La2Ru2GeSi (space group P4mm) by DFT-PBEsol -> B0 79 GPa